Computed values

compound, method, remark, barrier height for holes going from the film to the substrate [eV], barrier height for electrons going from the substrate to the film [eV]
I41/amd ZrSiO4(110) on R-3m RbHoSe2(10-14), r2SCAN+rVV10 with HSE06 band edges, 4f levels left out, -3.73, 0.194